r²SCAN run on tetragonal MoReTc2 in P42/mmc, tetragonal finished: ρ = 13.33 g cm⁻³, energy above the convex hull of competing phases = 75 meV/atom, cohesive energy per atom = 6.36 eV atom⁻¹, electronic DOS g(E_F) = 0.93 per eV per atom
GGA-PBEsol run on orthorhombic LaGe5 in Immm, orthorhombic finished: ρ = 6.79 g cm⁻³, energy above the convex hull of competing phases = 16 meV/atom, electronic DOS g(E_F) = 0.46 per eV per atom
r²SCAN run on triclinic BaCaMgWN4 in P-1, triclinic finished: ρ = 5.83 g cm⁻³, cohesive energy per atom = 5.23 eV atom⁻¹
r²SCAN+U run on Mn2Ga3AlO8 in R-3m finished: ρ = 5.32 g cm⁻³, energy above the convex hull of competing phases = 4 meV/atom
r²SCAN run on full-Heusler Fe2TiGe in Fm-3m finished: ρ = 8.18 g cm⁻³, energy above the convex hull of competing phases = 95 meV/atom, cohesive energy per atom = 4.76 eV atom⁻¹
HSE run on tetragonal Mg30CdZnO32 in P4/mmm, tetragonal finished: ρ = 3.90 g cm⁻³, energy above the convex hull of competing phases = 17 meV/atom
r²SCAN run on chalcopyrite MgSiN2 in I-42d, tetragonal finished: ρ = 3.17 g cm⁻³, energy above the convex hull of competing phases = 33 meV/atom, cohesive energy per atom = 5.32 eV atom⁻¹; vs measured: MgSiN2 (Pna21): density = 3.12 g/cm³ (X-ray density, X-ray powder diffraction)
r²SCAN run on monoclinic NbAl5 in C2/m, monoclinic finished: ρ = 3.91 g cm⁻³, cohesive energy per atom = 4.21 eV atom⁻¹, electronic DOS g(E_F) = 0.405 per eV per atom
rev-vdW-DF2 run on rhombohedral Pd2Cd in R-3m, rhombohedral finished: ρ = 11.02 g cm⁻³, electronic DOS g(E_F) = 0.436 per eV per atom
r²SCAN run on trigonal TaCu3Po4 in P3m1, trigonal finished: ρ = 9.56 g cm⁻³, energy above the convex hull of competing phases = 283 meV/atom, cohesive energy per atom = 3.33 eV atom⁻¹, electronic DOS g(E_F) = 0.49 per eV per atom
r²SCAN run on cubic ZrRhAs in F-43m, cubic finished: ρ = 7.99 g cm⁻³, energy above the convex hull of competing phases = 11 meV/atom, cohesive energy per atom = 5.81 eV atom⁻¹
r²SCAN run on trigonal Hf11Zr4C8 in P3m1, trigonal finished: ρ = 10.83 g cm⁻³, energy above the convex hull of competing phases = 43 meV/atom, cohesive energy per atom = 7.48 eV atom⁻¹, electronic DOS g(E_F) = 0.46 per eV per atom
r²SCAN run on orthorhombic Hf3Pd in Cmcm, orthorhombic finished: ρ = 13.02 g cm⁻³, energy above the convex hull of competing phases = 59 meV/atom, cohesive energy per atom = 6.12 eV atom⁻¹, electronic DOS g(E_F) = 0.91 per eV per atom
r²SCAN run on tetragonal K8TaMo7O24 in P4/mmm, tetragonal finished: ρ = 5.31 g cm⁻³, energy above the convex hull of competing phases = 4 meV/atom, cohesive energy per atom = 5.37 eV atom⁻¹, electronic DOS g(E_F) = 0.18 per eV per atom
r²SCAN+D4 run on ZrNbBi2 in P4mm finished: ρ = 9.46 g cm⁻³, energy above the convex hull of competing phases = 68 meV/atom, electronic DOS g(E_F) = 0.41 per eV per atom
r²SCAN run on monoclinic Cu2SiS3 finished: ρ = 3.99 g cm⁻³, energy above the convex hull of competing phases = 6 meV/atom, cohesive energy per atom = 4.10 eV atom⁻¹; vs measured: density = 3.63 g/cm³ (low-temperature)
r²SCAN run on SrYAlTiO6 in R3 finished: ρ = 5.23 g cm⁻³, energy above the convex hull of competing phases = 56 meV/atom, cohesive energy per atom = 6.61 eV atom⁻¹
r²SCAN run on BeTaTe in Cmcm finished: ρ = 9.05 g cm⁻³, energy above the convex hull of competing phases = 87 meV/atom, cohesive energy per atom = 4.99 eV atom⁻¹, electronic DOS g(E_F) = 0.42 per eV per atom
r²SCAN run on tetragonal Fe8Co3Au in P4/mmm, tetragonal finished: ρ = 9.38 g cm⁻³, energy above the convex hull of competing phases = 71 meV/atom, cohesive energy per atom = 4.63 eV atom⁻¹, electronic DOS g(E_F) = 0.46 per eV per atom
r²SCAN+rVV10 run on tetragonal LiGa2SbTe2 in I-4m2, tetragonal finished: ρ = 4.99 g cm⁻³, energy above the convex hull of competing phases = 19 meV/atom, cohesive energy per atom = 3.11 eV atom⁻¹
r²SCAN+rVV10 run on tetragonal Ag2MgTe2 in P42/nmc, tetragonal finished: ρ = 5.88 g cm⁻³, energy above the convex hull of competing phases = 86 meV/atom, cohesive energy per atom = 3.01 eV atom⁻¹
r²SCAN run on Hf2CS MAX phase in P63/mmc, hexagonal finished: ρ = 11.21 g cm⁻³, energy above the convex hull of competing phases = -45 meV/atom, cohesive energy per atom = 7.31 eV atom⁻¹, electronic DOS g(E_F) = 0.144 per eV per atom
SCAN run on orthorhombic ordered W0.5Mo0.5Ru in Pmm2, orthorhombic finished: ρ = 13.83 g cm⁻³, electronic DOS g(E_F) = 1.00 per eV per atom
r²SCAN run on trigonal Zr5Al2B8 in P-3m1, trigonal finished: ρ = 5.40 g cm⁻³, energy above the convex hull of competing phases = 107 meV/atom, cohesive energy per atom = 6.54 eV atom⁻¹, electronic DOS g(E_F) = 0.32 per eV per atom
r²SCAN run on 9R-Si finished: ρ = 2.31 g cm⁻³, energy above the convex hull of competing phases = 7 meV/atom, cohesive energy per atom = 4.66 eV atom⁻¹; vs measured: Si (Fd-3m): density = 2.3 g/cm³ (bulk), cohesive energy = 4.63 eV per atom (0 K)
r²SCAN run on HfZr2TiN4 in P4/mmm finished: ρ = 8.46 g cm⁻³, energy above the convex hull of competing phases = 75 meV/atom, cohesive energy per atom = 7.08 eV atom⁻¹, electronic DOS g(E_F) = 0.37 per eV per atom
r²SCAN run on monoclinic Cu2GeS3 in Cc finished: ρ = 4.48 g cm⁻³, energy above the convex hull of competing phases = 9 meV/atom, cohesive energy per atom = 3.83 eV atom⁻¹; vs measured: density = 4.36 g/cm³
r²SCAN run on orthorhombic Mg7Si2B10 in Pmn21, orthorhombic finished: ρ = 2.59 g cm⁻³, energy above the convex hull of competing phases = 69 meV/atom, cohesive energy per atom = 4.50 eV atom⁻¹, electronic DOS g(E_F) = 0.20 per eV per atom
r²SCAN run on orthorhombic CuGaS2 in Pca21, orthorhombic finished: ρ = 4.41 g cm⁻³, energy above the convex hull of competing phases = -64 meV/atom, cohesive energy per atom = 3.87 eV atom⁻¹; vs measured: CuGaS2 (gallite, I-42d): density = 4.35 g/cm³ (calculated from X-ray cell)
r²SCAN run on ZrNb2WO10 in P1 finished: ρ = 5.54 g cm⁻³, energy above the convex hull of competing phases = 77 meV/atom, cohesive energy per atom = 6.76 eV atom⁻¹
r²SCAN run on LiSi2C2 in R-3m finished: ρ = 2.76 g cm⁻³, energy above the convex hull of competing phases = 79 meV/atom, cohesive energy per atom = 5.42 eV atom⁻¹
r²SCAN run on triclinic Be2GaVO6 in P-1, triclinic finished: ρ = 4.44 g cm⁻³, energy above the convex hull of competing phases = 105 meV/atom, cohesive energy per atom = 5.70 eV atom⁻¹